Relaxed structures from a DFT study of a neutral As atom on C's site in H-covered diamond(001)-2×1

They can include metastable forms and reference structures, such as a clean host or a free molecule. Learned potentials proposed many of the starting structures, and made any amorphous part.

A slab (AsC223H32, net moment 1 μB), relaxed in r2SCAN+rVV10 with the first 48 atoms held:
256
Lattice="10.0618 0 0 0 10.0618 0 0 0 25" pbc="T T F"
H 1.184 0 6
H 3.847 0 6
H 6.215 0 6
H 8.878 0 6
H 1.184 2.515 6
H 3.847 2.515 6
H 6.215 2.515 6
H 8.878 2.515 6
H 1.184 5.031 6
H 3.847 5.031 6
H 6.215 5.031 6
H 8.878 5.031 6
H 1.184 7.546 6
H 3.847 7.546 6
H 6.215 7.546 6
H 8.878 7.546 6
C 0.8 0 7.01
C 4.231 0 7.01
C 5.831 0 7.01
C 9.262 0 7.01
C 0.8 2.515 7.01
C 4.231 2.515 7.01
C 5.831 2.515 7.01
C 9.262 2.515 7.01
C 0.8 5.031 7.01
C 4.231 5.031 7.01
C 5.831 5.031 7.01
C 9.262 5.031 7.01
C 0.8 7.546 7.01
C 4.231 7.546 7.01
C 5.831 7.546 7.01
C 9.262 7.546 7.01
C 1.258 1.258 7.785
C 3.773 1.258 7.785
C 6.289 1.258 7.785
C 8.804 1.258 7.785
C 1.258 3.773 7.785
C 3.773 3.773 7.785
C 6.289 3.773 7.785
C 8.804 3.773 7.785
C 1.258 6.289 7.785
C 3.773 6.289 7.785
C 6.289 6.289 7.785
C 8.804 6.289 7.785
C 1.258 8.804 7.785
C 3.773 8.804 7.785
C 6.289 8.804 7.785
C 8.804 8.804 7.785
C 2.516 1.258 8.623
C 7.546 1.258 8.623
C 2.516 3.773 8.623
C 7.546 3.773 8.623
C 2.516 6.289 8.623
C 7.546 6.288 8.623
C 2.516 8.804 8.624
C 7.546 8.804 8.624
C 0 1.258 8.782
C 5.031 1.258 8.782
C 0 3.773 8.781
C 5.031 3.773 8.781
C 0 6.288 8.781
C 5.031 6.288 8.781
C 0 8.804 8.782
C 5.031 8.804 8.782
C 2.516 0 9.546
C 7.546 0 9.546
C 2.516 2.516 9.546
C 7.546 2.516 9.546
C 2.516 5.031 9.546
C 7.546 5.031 9.546
C 2.516 7.546 9.546
C 7.546 7.546 9.546
C 0 0 9.633
C 5.031 0 9.633
C 0 2.516 9.633
C 5.031 2.516 9.633
C 0 5.031 9.633
C 5.031 5.031 9.633
C 0 7.546 9.633
C 5.031 7.546 9.633
C 1.27 0 10.481
C 3.762 0 10.481
C 6.3 0 10.481
C 8.792 0 10.481
C 1.27 2.516 10.481
C 3.762 2.516 10.481
C 6.3 2.516 10.481
C 8.792 2.516 10.481
C 1.27 5.031 10.481
C 3.762 5.031 10.481
C 6.3 5.031 10.481
C 8.792 5.03 10.481
C 1.27 7.546 10.48
C 3.762 7.546 10.481
C 6.3 7.546 10.481
C 8.792 7.546 10.48
C 1.271 1.259 11.37
C 3.761 1.259 11.37
C 6.301 1.259 11.37
C 8.791 1.259 11.37
C 1.271 3.773 11.37
C 3.761 3.773 11.371
C 6.301 3.773 11.371
C 8.791 3.773 11.37
C 1.271 6.288 11.37
C 3.761 6.288 11.37
C 6.301 6.287 11.37
C 8.791 6.287 11.37
C 1.271 8.804 11.369
C 3.761 8.804 11.369
C 6.301 8.804 11.369
C 8.791 8.804 11.369
C 0 1.259 12.256
C 2.516 1.259 12.262
C 5.031 1.26 12.258
C 7.546 1.26 12.262
C 0 3.773 12.257
C 2.516 3.773 12.264
C 5.031 3.774 12.26
C 7.545 3.774 12.263
C 0 6.287 12.256
C 2.516 6.287 12.262
C 5.031 6.287 12.259
C 7.546 6.287 12.262
C 0 8.804 12.254
C 2.517 8.804 12.261
C 5.031 8.804 12.256
C 7.546 8.804 12.261
C -0.001 0 13.147
C 2.516 0.001 13.143
C 5.032 0.001 13.15
C 7.547 0.002 13.143
C 2.516 2.517 13.148
C 7.545 2.518 13.149
C 2.516 5.03 13.149
C 7.545 5.029 13.149
C 0 7.546 13.148
C 2.517 7.544 13.145
C 7.546 7.544 13.144
C 0 2.517 13.152
C 5.03 2.518 13.156
C 0 5.03 13.152
C 5.03 5.03 13.157
C 5.032 7.544 13.151
C 3.761 0.001 14.035
C 6.304 0.002 14.035
C 8.791 0 14.034
C 1.272 2.516 14.039
C 3.759 2.518 14.045
C 6.3 2.519 14.046
C 8.789 2.517 14.039
C 1.273 5.03 14.04
C 3.759 5.029 14.046
C 6.3 5.029 14.046
C 8.789 5.031 14.039
C 1.271 7.546 14.034
C 3.761 7.544 14.038
C 6.303 7.543 14.037
C 8.791 7.546 14.035
C 1.27 10.061 14.031
C 1.268 1.254 14.92
C 3.761 1.26 14.929
C 6.303 1.262 14.93
C 8.791 1.257 14.924
C 1.273 3.774 14.933
C 3.758 3.775 14.944
C 6.296 3.775 14.945
C 8.789 3.774 14.929
C 1.271 6.29 14.925
C 3.761 6.285 14.935
C 6.302 6.283 14.934
C 8.791 6.29 14.925
C 1.27 8.804 14.919
C 3.761 8.804 14.919
C 6.308 8.805 14.917
C 8.792 8.804 14.922
C 5.041 8.805 15.745
C -0.001 1.256 15.761
C 5.034 1.261 15.772
C 5.019 3.776 15.8
C 10.06 3.773 15.766
C 0 6.29 15.763
C 5.032 6.282 15.782
C 0.001 8.804 15.76
C 2.508 1.247 15.859
C 7.55 1.257 15.869
C 2.519 3.774 15.887
C 7.544 3.774 15.879
C 2.512 6.294 15.87
C 7.55 6.291 15.871
C 2.511 8.804 15.859
C 7.551 8.805 15.865
C 10.06 2.513 16.613
C 10.06 5.033 16.615
C 0.002 7.548 16.613
C 5.041 7.557 16.599
C 0.001 10.061 16.612
C 5.039 10.055 16.599
C 5.022 2.532 16.661
C 5.022 5.017 16.676
C 2.504 2.495 16.797
C 7.55 2.507 16.796
C 2.506 5.047 16.812
C 7.552 5.041 16.798
C 2.516 7.556 16.787
C 7.552 7.551 16.793
C 2.514 10.052 16.785
C 7.551 10.061 16.793
C 3.821 2.394 17.583
C 1.164 2.509 17.604
C 6.215 2.513 17.631
C 8.894 2.512 17.606
C 1.162 5.035 17.605
C 6.219 5.037 17.637
C 8.895 5.034 17.607
C 1.171 7.549 17.605
C 8.896 7.549 17.604
C 3.873 7.583 17.574
C 6.207 7.557 17.596
C 3.87 10.03 17.577
C 1.17 10.059 17.604
C 6.205 10.058 17.596
C 8.896 10.061 17.604
C 3.824 5.124 17.651
C 4.205 1.185 18.392
C 5.84 1.237 18.417
C 0.812 1.255 18.416
C 9.251 1.255 18.416
C 0.812 3.772 18.411
C 9.256 3.773 18.414
C 0.811 6.291 18.417
C 5.845 6.32 18.42
C 9.25 6.292 18.417
C 4.21 6.383 18.399
C 0.813 8.804 18.415
C 4.223 8.807 18.391
C 5.847 8.808 18.405
C 9.251 8.805 18.415
C 6.068 3.77 18.491
As 4.136 3.798 19.069
H 3.763 1.157 19.392
H 6.25 1.217 19.432
H 1.244 1.259 19.422
H 8.82 1.253 19.423
H 1.237 3.77 19.419
H 6.715 3.767 19.37
H 8.845 3.772 19.426
H 1.243 6.289 19.424
H 6.253 6.341 19.435
H 8.819 6.294 19.423
H 3.783 6.447 19.401
H 1.243 8.805 19.422
H 3.779 8.805 19.392
H 6.27 8.807 19.414
H 8.821 8.805 19.421
H 4.444 4.846 20.314

A slab (AsC223H32, net moment 1 μB), relaxed in r2SCAN+rVV10 with the first 48 atoms held:
256
Lattice="10.0618 0 0 0 10.0618 0 0 0 25" pbc="T T F"
H 1.184 0 6
H 3.847 0 6
H 6.215 0 6
H 8.878 0 6
H 1.184 2.515 6
H 3.847 2.515 6
H 6.215 2.515 6
H 8.878 2.515 6
H 1.184 5.031 6
H 3.847 5.031 6
H 6.215 5.031 6
H 8.878 5.031 6
H 1.184 7.546 6
H 3.847 7.546 6
H 6.215 7.546 6
H 8.878 7.546 6
C 0.8 0 7.01
C 4.231 0 7.01
C 5.831 0 7.01
C 9.262 0 7.01
C 0.8 2.515 7.01
C 4.231 2.515 7.01
C 5.831 2.515 7.01
C 9.262 2.515 7.01
C 0.8 5.031 7.01
C 4.231 5.031 7.01
C 5.831 5.031 7.01
C 9.262 5.031 7.01
C 0.8 7.546 7.01
C 4.231 7.546 7.01
C 5.831 7.546 7.01
C 9.262 7.546 7.01
C 1.258 1.258 7.785
C 3.773 1.258 7.785
C 6.289 1.258 7.785
C 8.804 1.258 7.785
C 1.258 3.773 7.785
C 3.773 3.773 7.785
C 6.289 3.773 7.785
C 8.804 3.773 7.785
C 1.258 6.289 7.785
C 3.773 6.289 7.785
C 6.289 6.289 7.785
C 8.804 6.289 7.785
C 1.258 8.804 7.785
C 3.773 8.804 7.785
C 6.289 8.804 7.785
C 8.804 8.804 7.785
C 2.516 1.258 8.624
C 7.546 1.258 8.623
C 2.516 3.773 8.624
C 7.546 3.773 8.623
C 2.516 6.289 8.624
C 7.546 6.289 8.623
C 2.516 8.804 8.624
C 7.546 8.804 8.623
C 0.001 1.258 8.781
C 5.03 1.258 8.781
C 0.001 3.773 8.781
C 5.03 3.773 8.781
C 0.001 6.289 8.781
C 5.03 6.289 8.781
C 0.001 8.804 8.781
C 5.03 8.804 8.781
C 2.516 0 9.547
C 7.546 0 9.546
C 2.516 2.515 9.547
C 7.546 2.515 9.546
C 2.516 5.031 9.547
C 7.546 5.031 9.546
C 2.516 7.546 9.547
C 7.546 7.546 9.546
C 0.001 0 9.633
C 5.03 0 9.633
C 0.001 2.515 9.633
C 5.03 2.515 9.633
C 0.001 5.031 9.633
C 5.03 5.031 9.633
C 0.001 7.546 9.633
C 5.03 7.546 9.633
C 1.271 0 10.482
C 3.761 0 10.482
C 6.298 0 10.48
C 8.794 0 10.48
C 1.271 2.515 10.482
C 3.761 2.515 10.482
C 6.298 2.515 10.48
C 8.794 2.515 10.479
C 1.271 5.03 10.482
C 3.761 5.03 10.482
C 6.298 5.031 10.48
C 8.794 5.031 10.48
C 1.271 7.546 10.482
C 3.761 7.546 10.482
C 6.298 7.546 10.48
C 8.794 7.546 10.479
C 1.272 1.258 11.372
C 3.759 1.258 11.372
C 6.299 1.258 11.369
C 8.792 1.258 11.368
C 1.272 3.773 11.372
C 3.759 3.773 11.372
C 6.299 3.773 11.369
C 8.792 3.773 11.368
C 1.273 6.288 11.371
C 3.759 6.288 11.371
C 6.299 6.289 11.368
C 8.793 6.289 11.368
C 1.273 8.805 11.371
C 3.759 8.805 11.371
C 6.299 8.804 11.368
C 8.793 8.804 11.368
C 0.003 1.258 12.257
C 2.516 1.259 12.268
C 5.027 1.259 12.259
C 7.546 1.258 12.257
C 0.003 3.773 12.257
C 2.516 3.772 12.268
C 5.027 3.772 12.259
C 7.546 3.773 12.257
C 0.004 6.288 12.256
C 2.517 6.288 12.267
C 5.027 6.288 12.258
C 7.546 6.289 12.256
C 0.004 8.804 12.256
C 2.517 8.805 12.267
C 5.027 8.805 12.258
C 7.546 8.803 12.256
C 7.544 2.515 13.139
C 7.546 5.032 13.136
C 7.547 7.546 13.138
C 7.546 10.06 13.136
C 0.003 0.001 13.151
C 2.516 0.003 13.153
C 5.027 0.002 13.154
C 0.002 2.515 13.153
C 2.515 2.515 13.156
C 5.026 2.515 13.157
C 0.003 5.03 13.151
C 2.516 5.028 13.153
C 5.027 5.029 13.154
C 0.006 7.546 13.151
C 2.518 7.546 13.151
C 5.029 7.546 13.152
C 1.274 0.002 14.046
C 6.299 2.515 14.034
C 8.787 2.515 14.029
C 1.274 5.029 14.046
C 6.302 5.032 14.028
C 8.789 5.033 14.026
C 1.28 7.546 14.046
C 3.759 7.546 14.047
C 6.302 7.546 14.03
C 8.795 7.546 14.027
C 6.302 10.06 14.028
C 8.789 10.06 14.026
C 3.755 0.005 14.052
C 1.274 2.515 14.05
C 3.755 2.515 14.057
C 3.755 5.025 14.052
C 1.267 1.258 14.942
C 6.303 1.251 14.915
C 8.784 1.253 14.911
C 1.267 3.773 14.942
C 6.303 3.78 14.915
C 8.784 3.778 14.911
C 1.278 6.285 14.936
C 3.762 6.283 14.937
C 6.306 6.288 14.915
C 8.796 6.291 14.913
C 1.278 8.808 14.936
C 3.762 8.809 14.937
C 6.306 8.805 14.915
C 8.796 8.801 14.913
C 3.753 1.265 14.955
C 3.753 3.766 14.955
C 5.027 1.261 15.782
C 10.042 1.255 15.756
C 5.027 3.769 15.782
C 10.042 3.776 15.756
C 0.002 6.29 15.76
C 5.041 6.283 15.761
C 7.554 6.293 15.847
C 0.002 8.803 15.76
C 5.041 8.81 15.761
C 7.554 8.8 15.847
C 2.513 1.264 15.922
C 7.541 1.253 15.851
C 2.513 3.767 15.922
C 7.541 3.778 15.851
C 2.523 6.282 15.894
C 2.523 8.81 15.894
C 5.048 0.004 16.632
C 5.133 2.515 16.565
C 9.993 2.515 16.596
C 5.048 5.027 16.632
C 10.054 5.034 16.609
C 0.004 7.546 16.612
C 5.049 7.546 16.595
C 10.054 10.058 16.609
C 2.524 0.012 16.845
C 2.404 2.515 16.843
C 7.53 2.515 16.771
C 2.524 5.019 16.845
C 7.555 5.045 16.766
C 2.524 7.546 16.807
C 7.557 7.546 16.772
C 7.555 10.047 16.766
C 1.146 0.005 17.622
C 1.046 2.515 17.576
C 6.187 2.515 17.599
C 8.833 2.515 17.582
C 1.146 5.026 17.622
C 6.244 5.045 17.584
C 8.876 5.041 17.583
C 1.166 7.546 17.616
C 3.89 7.546 17.582
C 6.226 7.546 17.58
C 8.891 7.546 17.592
C 6.244 10.048 17.584
C 8.876 10.052 17.583
C 3.915 5.058 17.662
C 3.915 10.035 17.662
C 5.955 1.233 18.42
C 0.721 1.26 18.41
C 9.189 1.251 18.39
C 0.721 3.771 18.41
C 5.956 3.798 18.42
C 9.189 3.78 18.39
C 0.793 6.287 18.424
C 4.252 6.337 18.398
C 5.881 6.306 18.397
C 9.232 6.291 18.406
C 0.793 8.806 18.424
C 4.252 8.756 18.398
C 5.881 8.787 18.397
C 9.232 8.802 18.406
C 4.438 1.019 18.703
As 3.281 2.515 18.726
C 4.438 4.012 18.703
H 6.524 1.249 19.356
H 8.752 1.243 19.393
H 1.124 1.295 19.422
H 1.124 3.736 19.422
H 6.524 3.782 19.356
H 8.752 3.788 19.393
H 1.212 6.285 19.436
H 6.314 6.313 19.403
H 8.791 6.291 19.407
H 3.825 6.369 19.405
H 3.825 8.724 19.405
H 1.212 8.808 19.436
H 6.314 8.78 19.403
H 8.791 8.802 19.407
H 4.324 0.596 19.704
H 4.324 4.435 19.704

A slab (AsC223H32, net moment 1 μB), relaxed in r2SCAN+rVV10 with the first 48 atoms held:
256
Lattice="10.0618 0 0 0 10.0618 0 0 0 25" pbc="T T F"
H 1.184 0 6
H 3.847 0 6
H 6.215 0 6
H 8.878 0 6
H 1.184 2.515 6
H 3.847 2.515 6
H 6.215 2.515 6
H 8.878 2.515 6
H 1.184 5.031 6
H 3.847 5.031 6
H 6.215 5.031 6
H 8.878 5.031 6
H 1.184 7.546 6
H 3.847 7.546 6
H 6.215 7.546 6
H 8.878 7.546 6
C 0.8 0 7.01
C 4.231 0 7.01
C 5.831 0 7.01
C 9.262 0 7.01
C 0.8 2.515 7.01
C 4.231 2.515 7.01
C 5.831 2.515 7.01
C 9.262 2.515 7.01
C 0.8 5.031 7.01
C 4.231 5.031 7.01
C 5.831 5.031 7.01
C 9.262 5.031 7.01
C 0.8 7.546 7.01
C 4.231 7.546 7.01
C 5.831 7.546 7.01
C 9.262 7.546 7.01
C 1.258 1.258 7.785
C 3.773 1.258 7.785
C 6.289 1.258 7.785
C 8.804 1.258 7.785
C 1.258 3.773 7.785
C 3.773 3.773 7.785
C 6.289 3.773 7.785
C 8.804 3.773 7.785
C 1.258 6.289 7.785
C 3.773 6.289 7.785
C 6.289 6.289 7.785
C 8.804 6.289 7.785
C 1.258 8.804 7.785
C 3.773 8.804 7.785
C 6.289 8.804 7.785
C 8.804 8.804 7.785
C 2.515 1.258 8.623
C 7.546 1.258 8.623
C 2.515 3.773 8.623
C 7.546 3.773 8.623
C 2.515 6.289 8.623
C 7.546 6.289 8.623
C 2.515 8.804 8.623
C 7.546 8.804 8.623
C 0 1.258 8.782
C 5.031 1.258 8.782
C 0 3.773 8.782
C 5.031 3.773 8.782
C 0 6.289 8.782
C 5.031 6.289 8.782
C 0 8.804 8.782
C 5.031 8.804 8.782
C 2.515 0 9.546
C 7.546 0 9.546
C 2.515 2.515 9.547
C 7.546 2.515 9.547
C 2.515 5.031 9.546
C 7.546 5.031 9.546
C 2.515 7.546 9.546
C 7.546 7.546 9.545
C 0 0 9.634
C 5.031 0 9.634
C 0 2.515 9.634
C 5.031 2.515 9.634
C 0 5.031 9.634
C 5.031 5.031 9.634
C 0 7.546 9.633
C 5.031 7.546 9.633
C 1.27 0 10.481
C 3.761 0 10.481
C 6.3 0 10.481
C 8.793 0 10.481
C 1.27 2.515 10.482
C 3.761 2.515 10.482
C 6.3 2.515 10.481
C 8.793 2.515 10.481
C 1.27 5.031 10.481
C 3.761 5.031 10.481
C 6.3 5.031 10.481
C 8.793 5.031 10.481
C 1.27 7.546 10.48
C 3.761 7.546 10.48
C 6.301 7.546 10.479
C 8.791 7.546 10.479
C 1.271 1.258 11.371
C 3.76 1.258 11.371
C 6.302 1.258 11.371
C 8.791 1.258 11.371
C 1.271 3.773 11.371
C 3.76 3.773 11.371
C 6.302 3.773 11.371
C 8.791 3.773 11.371
C 1.271 6.29 11.37
C 3.76 6.29 11.37
C 6.302 6.29 11.368
C 8.79 6.29 11.368
C 1.271 8.803 11.37
C 3.76 8.803 11.37
C 6.302 8.803 11.368
C 8.79 8.803 11.368
C 0.001 1.257 12.258
C 2.515 1.257 12.265
C 5.03 1.257 12.258
C 7.546 1.258 12.264
C 0.001 3.774 12.258
C 2.515 3.774 12.265
C 5.03 3.774 12.258
C 7.546 3.773 12.264
C 2.515 6.29 12.264
C 5.032 6.291 12.254
C 7.546 6.289 12.262
C 10.06 6.291 12.254
C 2.515 8.802 12.263
C 5.032 8.802 12.254
C 7.546 8.804 12.262
C 10.06 8.802 12.254
C 7.546 0.001 13.147
C 7.546 2.515 13.149
C 2.515 5.034 13.147
C 5.035 5.037 13.147
C 7.546 5.03 13.147
C 10.058 5.037 13.147
C 7.546 7.546 13.145
C 2.515 10.059 13.147
C 5.035 10.055 13.147
C 10.058 10.056 13.147
C 0 2.515 13.156
C 2.515 2.515 13.152
C 5.031 2.515 13.156
C 0 7.546 13.152
C 2.515 7.546 13.152
C 5.031 7.546 13.151
C 1.273 2.515 14.046
C 3.757 2.515 14.046
C 6.301 2.515 14.043
C 8.792 2.515 14.043
C 1.26 5.043 14.032
C 3.771 5.043 14.032
C 6.301 5.033 14.039
C 8.792 5.033 14.039
C 1.271 7.546 14.046
C 3.76 7.546 14.046
C 6.301 7.546 14.036
C 8.792 7.546 14.036
C 1.26 10.05 14.032
C 3.771 10.05 14.032
C 6.301 10.06 14.039
C 8.792 10.06 14.039
C 1.255 1.234 14.92
C 3.776 1.234 14.92
C 6.302 1.257 14.931
C 8.791 1.257 14.931
C 1.255 3.797 14.92
C 3.776 3.797 14.92
C 6.302 3.774 14.931
C 8.791 3.774 14.931
C 1.268 6.293 14.939
C 3.763 6.293 14.939
C 6.302 6.291 14.925
C 8.791 6.291 14.925
C 1.268 8.8 14.939
C 3.763 8.8 14.939
C 6.302 8.802 14.925
C 8.791 8.802 14.925
C 2.515 1.115 15.804
C 5.038 1.253 15.79
C 10.054 1.253 15.79
C 5.038 3.778 15.79
C 10.054 3.778 15.79
C 2.515 3.916 15.804
C 5.035 6.29 15.774
C 10.057 6.29 15.774
C 5.035 8.802 15.774
C 10.057 8.802 15.774
C 7.546 1.252 15.865
C 7.546 3.779 15.865
C 2.515 6.311 15.901
C 7.546 6.295 15.859
C 2.515 8.781 15.901
C 7.546 8.798 15.859
C 5.047 5.035 16.635
C 10.046 5.035 16.635
C 5.037 7.546 16.623
C 10.055 7.546 16.623
C 5.047 10.058 16.635
C 10.046 10.058 16.635
C 5.084 2.515 16.666
C 10.009 2.515 16.666
C 7.546 2.515 16.784
C 7.546 5.049 16.78
C 2.515 5.073 16.832
C 2.515 7.546 16.825
C 7.546 7.546 16.788
C 2.515 10.02 16.832
C 7.546 10.044 16.78
As 2.515 2.515 16.958
C 6.271 2.515 17.621
C 8.822 2.515 17.621
C 6.234 5.048 17.601
C 8.858 5.048 17.601
C 1.152 7.546 17.626
C 3.879 7.546 17.626
C 6.212 7.546 17.603
C 8.88 7.546 17.603
C 6.234 10.045 17.601
C 8.858 10.045 17.601
C 1.126 5.035 17.652
C 3.905 5.035 17.652
C 1.126 10.058 17.652
C 3.905 10.058 17.652
C 0.949 2.515 17.826
C 4.082 2.515 17.826
C 5.96 1.229 18.44
C 9.133 1.229 18.44
C 5.96 3.802 18.44
C 9.133 3.802 18.44
C 0.779 6.298 18.442
C 4.252 6.298 18.442
C 5.874 6.299 18.422
C 9.219 6.298 18.422
C 0.779 8.795 18.442
C 4.252 8.795 18.442
C 5.874 8.794 18.422
C 9.219 8.794 18.422
C 0.663 1.22 18.534
C 4.368 1.22 18.534
C 0.663 3.811 18.534
C 4.368 3.811 18.534
H 6.437 1.214 19.423
H 8.656 1.214 19.423
H 6.437 3.817 19.423
H 8.656 3.817 19.423
H 6.311 6.301 19.425
H 8.782 6.301 19.425
H 6.311 8.791 19.425
H 8.782 8.791 19.425
H 1.194 6.302 19.455
H 3.836 6.302 19.455
H 1.194 8.791 19.455
H 3.836 8.791 19.455
H 1.056 1.187 19.554
H 3.975 1.187 19.554
H 1.056 3.843 19.554
H 3.975 3.844 19.554

A slab (AsC223H32, net moment 1 μB), relaxed in r2SCAN+rVV10 with the first 48 atoms held:
256
Lattice="10.0618 0 0 0 10.0618 0 0 0 25" pbc="T T F"
H 1.184 0 6
H 3.847 0 6
H 6.215 0 6
H 8.878 0 6
H 1.184 2.515 6
H 3.847 2.515 6
H 6.215 2.515 6
H 8.878 2.515 6
H 1.184 5.031 6
H 3.847 5.031 6
H 6.215 5.031 6
H 8.878 5.031 6
H 1.184 7.546 6
H 3.847 7.546 6
H 6.215 7.546 6
H 8.878 7.546 6
C 0.8 0 7.01
C 4.231 0 7.01
C 5.831 0 7.01
C 9.262 0 7.01
C 0.8 2.515 7.01
C 4.231 2.515 7.01
C 5.831 2.515 7.01
C 9.262 2.515 7.01
C 0.8 5.031 7.01
C 4.231 5.031 7.01
C 5.831 5.031 7.01
C 9.262 5.031 7.01
C 0.8 7.546 7.01
C 4.231 7.546 7.01
C 5.831 7.546 7.01
C 9.262 7.546 7.01
C 1.258 1.258 7.785
C 3.773 1.258 7.785
C 6.289 1.258 7.785
C 8.804 1.258 7.785
C 1.258 3.773 7.785
C 3.773 3.773 7.785
C 6.289 3.773 7.785
C 8.804 3.773 7.785
C 1.258 6.289 7.785
C 3.773 6.289 7.785
C 6.289 6.289 7.785
C 8.804 6.289 7.785
C 1.258 8.804 7.785
C 3.773 8.804 7.785
C 6.289 8.804 7.785
C 8.804 8.804 7.785
C 2.515 1.258 8.624
C 7.547 1.258 8.624
C 2.515 3.773 8.624
C 7.547 3.773 8.624
C 2.515 6.289 8.623
C 7.547 6.289 8.623
C 2.515 8.804 8.623
C 7.547 8.804 8.623
C 0 1.258 8.782
C 5.031 1.258 8.782
C 0 3.773 8.782
C 5.031 3.773 8.782
C 0 6.288 8.781
C 5.031 6.289 8.781
C 0 8.804 8.781
C 5.031 8.804 8.781
C 2.515 0 9.547
C 7.547 0 9.547
C 2.515 2.515 9.547
C 7.547 2.515 9.547
C 2.515 5.031 9.547
C 7.547 5.031 9.547
C 2.515 7.546 9.545
C 7.547 7.546 9.545
C 0 0.001 9.633
C 5.031 0 9.634
C 0 2.515 9.634
C 5.031 2.515 9.634
C 0 5.03 9.633
C 5.031 5.031 9.634
C 0 7.546 9.631
C 5.031 7.546 9.632
C 1.268 0 10.482
C 3.761 0 10.481
C 6.301 0 10.481
C 8.794 0 10.482
C 1.268 2.515 10.482
C 3.761 2.515 10.482
C 6.301 2.515 10.482
C 8.793 2.515 10.482
C 1.268 5.031 10.482
C 3.761 5.031 10.481
C 6.301 5.031 10.481
C 8.794 5.031 10.482
C 1.267 7.546 10.479
C 3.761 7.546 10.479
C 6.301 7.546 10.479
C 8.795 7.546 10.479
C 1.269 1.258 11.372
C 3.759 1.258 11.371
C 6.302 1.258 11.371
C 8.792 1.258 11.372
C 1.269 3.773 11.372
C 3.759 3.773 11.371
C 6.302 3.773 11.371
C 8.792 3.773 11.372
C 1.268 6.29 11.369
C 3.759 6.29 11.369
C 6.303 6.29 11.369
C 8.794 6.29 11.369
C 1.268 8.803 11.369
C 3.759 8.803 11.369
C 6.303 8.803 11.369
C 8.794 8.803 11.369
C 0 1.258 12.263
C 2.514 1.256 12.264
C 5.031 1.256 12.258
C 7.548 1.256 12.264
C 0 3.773 12.263
C 2.514 3.775 12.264
C 5.031 3.775 12.258
C 7.548 3.775 12.264
C 0 6.289 12.26
C 2.511 6.292 12.258
C 5.031 6.291 12.255
C 7.551 6.292 12.258
C 0 8.804 12.26
C 2.511 8.801 12.258
C 5.031 8.801 12.255
C 7.551 8.801 12.258
C 2.507 5.039 13.14
C 5.031 5.036 13.148
C 7.554 5.039 13.14
C 2.512 7.546 13.146
C 7.55 7.546 13.146
C 2.507 10.054 13.14
C 5.031 10.057 13.148
C 7.554 10.054 13.14
C 0 0 13.158
C 0 2.515 13.161
C 2.514 2.515 13.151
C 5.031 2.515 13.155
C 7.548 2.515 13.151
C 0 5.031 13.158
C 0 7.546 13.157
C 5.031 7.546 13.154
C 3.761 2.515 14.042
C 6.301 2.515 14.042
C 1.272 5.033 14.045
C 3.743 5.048 14.025
C 6.319 5.048 14.025
C 8.79 5.033 14.045
C 1.272 7.546 14.044
C 3.755 7.546 14.04
C 6.307 7.546 14.04
C 8.79 7.546 14.044
C 3.743 10.044 14.025
C 6.319 10.044 14.025
C 1.272 10.059 14.045
C 8.79 10.059 14.045
C 1.274 2.515 14.05
C 8.787 2.515 14.05
C 3.74 1.226 14.911
C 6.322 1.226 14.911
C 1.271 1.256 14.94
C 8.791 1.256 14.94
C 1.271 3.775 14.94
C 3.74 3.805 14.911
C 6.322 3.805 14.911
C 8.791 3.775 14.94
C 1.27 6.29 14.936
C 3.754 6.296 14.933
C 6.308 6.296 14.933
C 8.791 6.29 14.936
C 1.27 8.803 14.936
C 3.754 8.797 14.933
C 6.308 8.797 14.933
C 8.791 8.803 14.936
C 5.031 1.087 15.682
C 5.031 3.944 15.682
C 0 1.255 15.775
C 0 3.776 15.775
C 0 6.29 15.775
C 5.031 6.315 15.776
C 0 8.803 15.775
C 5.031 8.777 15.776
C 2.512 1.249 15.901
C 7.549 1.249 15.901
C 2.512 3.782 15.901
C 7.549 3.782 15.901
C 2.513 6.292 15.884
C 7.549 6.292 15.884
C 2.513 8.8 15.884
C 7.549 8.8 15.884
C 0 2.515 16.622
C 0 5.034 16.627
C 5.031 5.087 16.637
C 0 7.546 16.627
C 5.031 7.546 16.622
C 5.031 10.006 16.637
C 0 10.059 16.627
As 5.031 2.515 16.711
C 2.511 5.04 16.821
C 7.551 5.04 16.821
C 2.513 7.546 16.811
C 7.549 7.546 16.811
C 2.511 10.053 16.821
C 7.551 10.053 16.821
C 2.464 2.515 16.86
C 7.598 2.515 16.86
C 1.136 2.515 17.615
C 8.925 2.515 17.615
C 1.164 5.034 17.623
C 3.858 5.049 17.641
C 6.204 5.049 17.641
C 8.898 5.034 17.623
C 1.166 7.546 17.621
C 3.863 7.546 17.614
C 6.199 7.546 17.614
C 8.896 7.546 17.621
C 3.858 10.044 17.641
C 6.204 10.044 17.641
C 1.164 10.058 17.623
C 8.898 10.058 17.623
C 3.679 2.515 17.891
C 6.383 2.515 17.891
C 0.805 1.256 18.432
C 9.257 1.256 18.432
C 0.805 3.775 18.432
C 9.257 3.775 18.432
C 0.81 6.291 18.435
C 4.219 6.308 18.437
C 5.843 6.308 18.437
C 9.252 6.291 18.435
C 0.81 8.802 18.435
C 4.219 8.785 18.437
C 5.843 8.785 18.437
C 9.252 8.802 18.435
C 4.185 1.2 18.554
C 5.877 1.2 18.554
C 4.185 3.831 18.554
C 5.877 3.831 18.554
H 1.238 1.267 19.437
H 8.824 1.267 19.437
H 1.238 3.764 19.437
H 8.824 3.764 19.437
H 1.236 6.291 19.442
H 3.793 6.32 19.444
H 6.269 6.32 19.444
H 8.826 6.291 19.442
H 1.236 8.802 19.442
H 3.793 8.773 19.444
H 6.269 8.773 19.444
H 8.826 8.802 19.442
H 3.817 1.065 19.575
H 6.245 1.065 19.575
H 3.817 3.965 19.575
H 6.245 3.965 19.575
